Computed values

Q: What does PBEsol on HSE06 geometries give for a rhenium dopant on an aluminum site in wurtzite aluminium nitride (charge +3, spin 1/2, about Cs symmetry, nucleus: N with 1 Re at 1.88 Å and 3 Al at 1.99 to 2.01 Å, 1.88 Å from the atom with the most spin)?
A: The a$_{iso}$(¹⁴N) is -0.81 MHz, the dipolar hyperfine coupling T of ¹⁴N (A∥ = A$_{iso}$ + 2T) is 4.40 MHz, the ¹⁴N quadrupole coupling constant e²qQ/h is -1.12 MHz and the integrated spin magnetization in the atom's Voronoi volume is 0.085 electrons.

Q: What does PBEsol on HSE06 geometries give for a chromium dopant on a boron site in zincblende boron nitride (charge 0, spin 3/2, about C2v symmetry, nucleus: N with 3 B at 1.49 to 1.53 Å and 1 Cr at 1.81 Å, 1.81 Å from the atom with the most spin, mean of 2 alike)?
A: The a$_{iso}$(¹⁴N) is -1.81 MHz, the dipolar hyperfine coupling T of ¹⁴N (A∥ = A$_{iso}$ + 2T) is 1.13 MHz, the ¹⁴N quadrupole coupling constant e²qQ/h is -2.18 MHz and the integrated spin magnetization in the atom's Voronoi volume is 0.068 electrons.

Q: What does PBEsol on HSE06 geometries give for a rhenium dopant on a gallium site in wurtzite gallium(III) nitride [P6$_{3}$mc, no. 186] (charge +2, spin 1, about C3v symmetry, nucleus: N with 4 Ga at 1.93 to 1.96 Å, 4.95 Å from the atom with the most spin, mean of 3 alike)?
A: The a$_{iso}$(¹⁴N) is 0.91 MHz, the dipolar hyperfine coupling T of ¹⁴N (A∥ = A$_{iso}$ + 2T) is 0.18 MHz, the ¹⁴N quadrupole coupling constant e²qQ/h is 0.33 MHz and the integrated spin magnetization in the atom's Voronoi volume is 0.006 electrons.